rSCAN predicts that HfO₆Pb₂Zr (P4/mmm, tetragonal) (on the lattice of Pb2HfTiO6) has a hole effective mass mh* harmonically averaged over directions of 0.447 m₀.